rigid-ion Morse (force field) gives tetragonal BaTiO3 [P4mm] (+2% biaxial strain in the (110) plane) (remark: doubtful) a lowest zone-center optical phonon frequency (negative if imaginary) of 174.1 cm^-1.

MACE-MPA-0 (machine-learned potential) gives Cd3HgZnSe5 [Cm] a lowest zone-center optical phonon frequency (negative if imaginary) of 24.64 cm^-1.

rev-vdW-DF2 predicts that CdCl2 [R-3m] has a lowest zone-center optical phonon frequency (negative if imaginary) of 127.5 cm^-1.

MACE-MPA-0 (machine-learned potential) predicts that ordered Mo0.75W0.25Si2 [Immm] has a lowest zone-center optical phonon frequency (negative if imaginary) of 138.6 cm^-1.

GGA-PBEsol predicts that ordered Si0.5Ge0.5 [Ama2] has a lowest zone-center optical phonon frequency (negative if imaginary) of 64.42 cm^-1.

PBEsol+D3(BJ) gives AlB2-type MgB2 [P6/mmm] (+4.5% uniaxial strain along [1-100]) a lowest zone-center optical phonon frequency (negative if imaginary) of 333.1 cm^-1.

r²SCAN gives nickeline (NiAs) [P63/mmc] a lowest zone-center optical phonon frequency (negative if imaginary) of 116.8 cm^-1.

PET-OMat-S (machine-learned potential) predicts that ordered Ta0.75Nb0.25Ni2 [P3m1] has a lowest zone-center optical phonon frequency (negative if imaginary) of 57.69 cm^-1.